Computed values

* bare Mo(110), one impact of a neutral 25 eV Xe atom, incident along the normal, aimed at a point 0.1 Å from the highest Mo atom, on a line that passes 0.10 Å from Mo at the top and 1.47 Å from Mo 2.1 Å below the top, slab at 0 K: r2SCAN molecular dynamics (remark: one trajectory, not a mean) angle of emergence of the backscattered Xe from the normal 25 degrees, angle between the incoming and outgoing velocity vectors of the reflected xenon 155 degrees